Computed values

amorphous InGaZnO4, O atom (bonded to 1 In and 3 Zn; 3.95 Å from the defect) at interstitial H (charge -1; as a hydroxyl; nearest metals Zn at 2.5 Å, Ga at 2.6 Å, Ga at 2.6 Å, Zn at 2.7 Å and In at 3.0 Å); LAK on r²SCAN geometries (remark: such values missed their lab check; a learned potential made the glass; it may ionize in a larger cell; metals trap two of the electrons, and in HSE06 such forms are almost never as stable as charge +1; includes a lasting rearrangement of the glass); quadrupole coupling C_Q of ¹⁷O 2.96 MHz